First-principles data

Fe2Ni5Pt4 (space group C2/m) / r²SCAN / elastic stiffness C11 365 GPa / elastic stiffness C12 184 GPa / elastic stiffness C13 129 GPa / elastic stiffness C22 302 GPa / elastic stiffness C23 189 GPa / elastic stiffness C33 337 GPa
GeIn2MgN4 (space group I-42m) / r²SCAN / elastic stiffness C11 211 GPa / elastic stiffness C12 113 GPa / elastic stiffness C13 127 GPa / elastic stiffness C33 186 GPa / elastic stiffness C44 107 GPa / elastic stiffness C66 95.1 GPa
C6H10N2Na2O10S2Zn (space group P2_1/c) / r2SCAN+rVV10 / elastic stiffness C44 17.4 GPa / elastic stiffness C55 17.0 GPa / elastic stiffness C66 13.3 GPa / elastic stiffness C15 3.6 GPa / elastic stiffness C25 -0.7 GPa / elastic stiffness C35 -1.8 GPa
AlIrMnPt (space group I-4m2) / r²SCAN / elastic stiffness C11 320 GPa / elastic stiffness C12 142 GPa / elastic stiffness C13 185 GPa / elastic stiffness C33 284 GPa / elastic stiffness C44 118 GPa / elastic stiffness C66 133 GPa
Y2Mn2Si2C (space group C2/m) / r²SCAN / elastic stiffness C11 199 GPa / elastic stiffness C12 64.2 GPa / elastic stiffness C13 28.4 GPa / elastic stiffness C22 160 GPa / elastic stiffness C23 92.7 GPa / elastic stiffness C33 173 GPa
Ni3PdZn4 (space group R-3m) / r²SCAN (remark: elastically unstable) / elastic stiffness C11 269 GPa / elastic stiffness C12 127 GPa / elastic stiffness C13 97.4 GPa / elastic stiffness C33 294 GPa / elastic stiffness C44 23.3 GPa / elastic stiffness C14 -56.7 GPa
IO4PPb2 (space group P2_1/c) / r²SCAN / elastic stiffness C46 -2.5 GPa
TaPd6Sn (space group P4/mmm) / r²SCAN / elastic stiffness C11 272 GPa / elastic stiffness C12 152 GPa / elastic stiffness C13 146 GPa / elastic stiffness C33 256 GPa / elastic stiffness C44 80.3 GPa / elastic stiffness C66 104 GPa
O5Sr2Zn3 (space group Immm) / r²SCAN / elastic stiffness C44 95.7 GPa / elastic stiffness C55 39.1 GPa / elastic stiffness C66 54.7 GPa
ScZr6Rh2 (space group C2/m) / r²SCAN / elastic stiffness C44 42.5 GPa / elastic stiffness C55 45.5 GPa / elastic stiffness C66 51.9 GPa / elastic stiffness C15 -5.4 GPa / elastic stiffness C25 -8.3 GPa / elastic stiffness C35 7.7 GPa
Ga3InLa2Pt4 (space group P-4m2) / r²SCAN (remark: elastically unstable) / elastic stiffness C11 126 GPa / elastic stiffness C12 97.7 GPa / elastic stiffness C13 127 GPa / elastic stiffness C33 143 GPa / elastic stiffness C44 35.0 GPa / elastic stiffness C66 -9.6 GPa
Mg8Pt2Sn (space group C2/m) / r²SCAN / elastic stiffness C46 0.0 GPa
Ca2Ge2Mn (space group C2/m) / r²SCAN / elastic stiffness C46 4.4 GPa
Ru4Ti3Zn (space group R-3m) / r²SCAN / elastic stiffness C11 352 GPa / elastic stiffness C12 162 GPa / elastic stiffness C13 160 GPa / elastic stiffness C33 345 GPa / elastic stiffness C44 100 GPa / elastic stiffness C14 7.4 GPa
Ba2Bi2O2Te3 (space group C2/m) / r2SCAN+rVV10 / elastic stiffness C11 50.1 GPa / elastic stiffness C12 29.7 GPa / elastic stiffness C13 21.8 GPa / elastic stiffness C22 77.6 GPa / elastic stiffness C23 16.1 GPa / elastic stiffness C33 74.4 GPa
GeS3Sn (space group P2_1/c) / r2SCAN+rVV10 / elastic stiffness C44 22.8 GPa / elastic stiffness C55 21.3 GPa / elastic stiffness C66 16.0 GPa / elastic stiffness C15 -3.3 GPa / elastic stiffness C25 1.0 GPa / elastic stiffness C35 -7.4 GPa
Ag3F6Rh (space group C2/m) / r²SCAN / elastic stiffness C46 -4.1 GPa
As2TeSe6 (space group C2/m) / r2SCAN+rVV10 / elastic stiffness C44 13.5 GPa / elastic stiffness C55 22.7 GPa / elastic stiffness C66 23.6 GPa / elastic stiffness C15 8.5 GPa / elastic stiffness C25 9.4 GPa / elastic stiffness C35 17.7 GPa
C13H14O3 (space group P-1) / r2SCAN+rVV10 / elastic stiffness C45 -0.9 GPa / elastic stiffness C46 -0.6 GPa / elastic stiffness C56 -1.5 GPa
GaLaSe2 (space group Pm) / r2SCAN+rVV10 / elastic stiffness C44 42.9 GPa / elastic stiffness C55 36.7 GPa / elastic stiffness C66 54.0 GPa / elastic stiffness C15 -5.1 GPa / elastic stiffness C25 -1.8 GPa / elastic stiffness C35 -6.5 GPa
AsSSe (space group C2/m) / r2SCAN+rVV10 / elastic stiffness C46 -1.2 GPa
Mo3V2W4 (space group P-3m1) / r²SCAN / elastic stiffness C11 436 GPa / elastic stiffness C12 190 GPa / elastic stiffness C13 208 GPa / elastic stiffness C33 423 GPa / elastic stiffness C44 140 GPa / elastic stiffness C14 -24.7 GPa
β-triniobium octabromide / r2SCAN+rVV10 / elastic stiffness C11 104 GPa / elastic stiffness C12 27.7 GPa / elastic stiffness C13 8.6 GPa / elastic stiffness C33 35.3 GPa / elastic stiffness C44 7.1 GPa / elastic stiffness C14 0.7 GPa
BiFeO6Sr2 (space group P2_1/c) / r2SCAN+U / elastic stiffness C44 84.1 GPa / elastic stiffness C55 77.8 GPa / elastic stiffness C66 63.1 GPa / elastic stiffness C15 2.5 GPa / elastic stiffness C25 3.6 GPa / elastic stiffness C35 -5.2 GPa